compound	symmetry	theory	energy barrier for interlayer sliding [meV/Å^2]	interlayer sliding barrier (at the harder gap if there are two) [meV/Å^2]
SnSbTeSeI	P321, No. 150	r²SCAN+rVV10	0.54	0.62
Bi2AsS2	C2/m, No. 12	rev-vdW-DF2	4.52	4.52